Crystal; Case; Functional; Remark; Result
the gas-phase reaction SiI(CH3)3 → SiI(CH3)2 + CH3; -; r²SCAN-D4//PBE0-D3(BJ); not checked against measurements; ΔrH(298 K) 349.3 kJ mol⁻¹
amorphous InGaZnO4 quenched at 270 K/ps; "O atom (bonded to 3 In; 2.96 Å from the defect) at interstitial H (charge -1; as a hydroxyl; nearest metals In at 2.6 Å, In at 2.7 Å, Ga at 2.8 Å, In at 2.8 Å and In at 3.0 Å)"; r²SCAN; "not checked against measurements; a learned potential made the glass; metals trap two of the electrons, and in HSE06 such forms are almost never as stable as charge +1; includes a lasting rearrangement of the glass; without the cell's charged background, about 0.2 eV higher per unit of positive charge; with the core hole its sign may differ"; "O 1s binding energy shift in the initial-state approximation, relative to the O mean in the pristine film 0.02 eV; change in the atom's initial-state O 1s binding energy on introducing the defect 0.22 eV"
t-phase (P42/nmc) HfO2 with Gd and Sc dopants on 3.12% and 3.12% of the cation sites and compensating vacancies on 1.56% of the O sublattice; fully relaxed Hf30GdScO63 supercell, one special quasi-random structure; PBEsol; "not checked against measurements; the tetragonal cell is distorted, and is tetragonal only on average"; tr(ε∞)/3 5.09
AlH3(NMe3) adsorbed on bare Cu(111); molecular adsorbate, areal density 1.14 nm⁻²; rev-vdW-DF2; at best metastable, as a reacted form is lower in r2SCAN+rVV10; length of the shortest adsorbate-to-surface Al-Cu bond 2.50 angstrom